First-principles data

[r2SCAN+U] FeSc2SnO6 (space group P1), at 300 K: frequency below which heat is carried (50%) = 69 cm-1, frequency below which heat is carried (90%) = 174 cm-1
[r²SCAN] Pt₄SeS₃ (space group P4̄m2): static dielectric constant = 14.3
[r2SCAN+rVV10] AlGeSe (space group R-3m), at 600 K: cubic forces at classical thermal displacements percent of harmonic = 23, four phonon percent of heat carrying phonons scattering = 16, tunnelling percent of conductivity = 1
[r²SCAN] ilmenite-type lithium niobate: highest polar longitudinal frequency = 825 cm-1
[r²SCAN] C14 Cu₂Cd: highest phonon frequency = 285 cm-1, mean phonon frequency = 134 cm-1, Debye temperature of the mean phonon frequency = 258 K, widest phonon gap = 0 cm-1, zero point energy = 25.0 meV/atom, isochoric specific heat at 298 K = 0.300 J/(g K)
[r2SCAN+U] Ac₂NiO₄ (space group I4/mmm) (remark: without LO-TO splitting): highest zone-center phonon frequency = 617 cm-1
[r²SCAN] strontium metatantalate (space group P4/mmm), at 600 kelvin: frequency below which heat is carried in 100 nm grains (50%) = 132 cm-1, frequency below which heat is carried in 100 nm grains (90%) = 349 cm-1
[r²SCAN] Ga2GeO4 (space group Ama2): strongest Raman line = 132 cm-1, strongest Raman line percent of area = 20, strongest Raman line efficiency = 120 ×10⁻⁹ per cm per sr, total Raman efficiency = 580 ×10⁻⁹ per cm per sr, mean electronic permittivity = 3.55
[GGA-PBEsol] Mn3Co4Al (space group I4/mmm): phonon-limited resistivity at 300 K = 37.0 μΩ cm
[r2SCAN+U] Fe2MoO4 (space group C2/m): rms displacement at 298 K (Fe, a) = 0.071 Å, rms displacement at 298 K (Fe, b) = 0.068 Å, rms displacement at 298 K (Fe, c) = 0.071 Å, rms displacement at 298 K (Mo, a) = 0.064 Å, rms displacement at 298 K (Mo, b) = 0.060 Å, rms displacement at 298 K (Mo, c) = 0.065 Å
[HSE] SrCaYBiO₆ (space group P1̄): electronic permittivity = 3.92, refractive index = 1.98, birefringence = 0.021, reflectance below the gap = 0.108, electronic polarisability = 16.9 Å³ per formula unit
[r2SCAN + SOC] enargite-type copper selenophosphate, positive charge carriers (holes) (remark: The undoped crystal's own electrons and holes change the coefficient by 10 μV/K or more up to 10¹⁹ per cm³ at 600 K and up to 10²⁰ at 900 K, and the second set's often at heavier doping and lower temperature too. Those values, of which some even have their sign reversed, hang on the gap, and on giving electrons and holes the same relaxation time. r2SCAN usually makes a gap too narrow. HSE06 gives these bands a gap of 1.02 eV): Seebeck coefficient at 900 K (doping 1e+18 per cm³) = -92 μV/K, Seebeck coefficient at 900 K (doping 1e+19 per cm³) = 45 μV/K, Seebeck coefficient at 900 K (doping 1e+20 per cm³) = 276 μV/K, Seebeck coefficient at 900 K (doping 1e+21 per cm³) = 142 μV/K
[r2SCAN+rVV10 and r2SCAN] BaAg₂SnSe₄ (space group I222) (remark: signs depend on the cell's orientation): piezoelectric strain coefficient (d14) = -3.3 pC/N, piezoelectric strain coefficient (d25) = -8.4 pC/N, piezoelectric strain coefficient (d36) = -6.8 pC/N
[r²SCAN] barium vanadium sulfide (space group Cc), at 300 kelvin: median speed (heat carriers along the best direction) = 1.5 km/s, median lifetime (heat carriers along the best direction) = 2.1 ps
[r²SCAN] Zn3(VO)2(PO4)4 (space group Fmm2) (remark: has imaginary modes; without LO-TO splitting): highest zone-center phonon frequency = 1323 cm-1
[HSE06 + SOC] hafnium disulfide (space group P2₁/m), positive charge carriers (holes): Seebeck coefficient at 900 K (doping 1e+18 per cm³) = 716 μV/K, Seebeck coefficient at 900 K (doping 1e+19 per cm³) = 518 μV/K, Seebeck coefficient at 900 K (doping 1e+20 per cm³) = 325 μV/K, Seebeck coefficient at 900 K (doping 1e+21 per cm³) = 160 μV/K
[r²SCAN] hexagonal iron germanide (space group P6/mmm), at 300 kelvin: frequency below which heat is carried in 100 nm grains (50%) = 129 cm-1, frequency below which heat is carried in 100 nm grains (90%) = 233 cm-1
[HSE06 + SOC] Ca3SnF2 (space group Cmcm): undoped Seebeck coefficient (a, 900 K) = -68 μV/K, undoped Seebeck coefficient (b, 900 K) = -421 μV/K, undoped Seebeck coefficient (c, 900 K) = -705 μV/K
[r2SCAN + SOC] Y₃InC (space group Pm3̄m), mobile electrons (remark: The undoped crystal's own electrons and holes change the coefficient by 10 μV/K or more up to 10²⁰ per cm³ at 300 K, up to 10²⁰ at 600 K and up to 10²¹ at 900 K, and the second set's often at heavier doping and lower temperature too. Those values hang on the overlap, and on giving electrons and holes the same relaxation time. r2SCAN can close a real gap. HSE06 gives these bands no gap): Seebeck coefficient at 600 K (doping 1e+18 per cm³) = -31 μV/K, Seebeck coefficient at 600 K (doping 1e+19 per cm³) = -34 μV/K, Seebeck coefficient at 600 K (doping 1e+20 per cm³) = -57 μV/K, Seebeck coefficient at 600 K (doping 1e+21 per cm³) = -68 μV/K
[r2SCAN+rVV10] AgIn₃Sb₂Te₂ (space group P4̄m2), at 300 kelvin: median free path (heat carriers) = 33 nm, median speed (heat carriers) = 1.5 km/s, median lifetime (heat carriers) = 24 ps
[r2SCAN+U and HSE06] LaCrSbO6 (space group Cc) (remark: signs depend on the cell's orientation): piezoelectric strain coefficient (d31) = -2.0 pC/N, piezoelectric strain coefficient (d32) = 2.0 pC/N, piezoelectric strain coefficient (d33) = -0.1 pC/N, piezoelectric strain coefficient (d35) = -7.4 pC/N
[r2SCAN+U and HSE06] BaFe₂F₈ (space group C2): static dielectric constant = 9.0
[r²SCAN] Y₂Cu(SO₄)₂(TeO₃)₂ (space group P1̄): mean on site force constant (Y) = 200 N/m, mean on site force constant (Cu) = 206 N/m, mean on site force constant (Te) = 462 N/m, mean on site force constant (S) = 1230 N/m, mean on site force constant (O) = 301 N/m
[r²SCAN] Li₂SrTa₂O₇ (space group Cmcm): mean on site force constant (Li) = 52 N/m, mean on site force constant (Sr) = 114 N/m, mean on site force constant (Ta) = 528 N/m, mean on site force constant (O) = 217 N/m
[r²SCAN] Sr₂Ca₂P₂O (space group I4/mmm), at 600 kelvin: frequency below which heat is carried in 100 nm grains (50%) = 73 cm-1, frequency below which heat is carried in 100 nm grains (90%) = 306 cm-1
[r2SCAN+rVV10 and r2SCAN] Ca₄Sb₂S (space group I4̄2d) (remark: signs depend on the cell's orientation): piezoelectric strain coefficient (d14) = 16.3 pC/N, piezoelectric strain coefficient (d36) = 57.8 pC/N
[r2SCAN + SOC] thallium aluminum molybdate (space group P3̄m1), positive charge carriers (holes): Seebeck coefficient at 300 K (doping 1e+18 per cm³) = 710 μV/K, Seebeck coefficient at 300 K (doping 1e+19 per cm³) = 512 μV/K, Seebeck coefficient at 300 K (doping 1e+20 per cm³) = 316 μV/K, Seebeck coefficient at 300 K (doping 1e+21 per cm³) = 145 μV/K
[r²SCAN] Zn₂SeS (space group P3m1): powder d = 8.04 pm/V, largest d with pump and harmonic polarised alike = 17.2 pm/V, Miller ratio = 0.071 pm/V
[HSE] TmAgSi (space group P6̄2m): undoped Seebeck coefficient (300 K) = -15 μV/K, undoped Seebeck coefficient (600 K) = -17 μV/K, undoped Seebeck coefficient (900 K) = -12 μV/K
[r²SCAN] body-centered tetragonal indium: root mean square Fermi speed = 1.69 ×10⁶ m/s, coupling weighted logarithmic mean phonon energy = 5.0 meV, coupling weighted root mean square phonon energy = 6.8 meV, lambda times mean square phonon energy = 52 meV², phonon energy below which half of lambda lies = 5.0 meV, highest phonon energy = 14 meV
[r²SCAN] magnesium boron nitride (space group P4/mmm), at 300 kelvin: lattice thermal conductivity (a) = 18 W/(m K), lattice thermal conductivity (b) = 18 W/(m K), lattice thermal conductivity (c) = 11 W/(m K)
[r2SCAN + SOC] AgVF6 (space group C2/m) (remark: The undoped crystal's own electrons and holes change the coefficient by 10 μV/K or more up to 10¹⁹ per cm³ at 900 K, and the second set's often at heavier doping and lower temperature too. Those values hang on the gap, and on giving electrons and holes the same relaxation time. r2SCAN usually makes a gap too narrow. HSE06 gives these bands a gap of 2.10 eV): undoped Seebeck coefficient (best conducting, 600 K) = 780 μV/K, undoped Seebeck coefficient (best conducting, 900 K) = 558 μV/K, undoped Seebeck coefficient (second, 600 K) = 862 μV/K, undoped Seebeck coefficient (second, 900 K) = 597 μV/K, undoped Seebeck coefficient (third, 600 K) = -211 μV/K, undoped Seebeck coefficient (third, 900 K) = 138 μV/K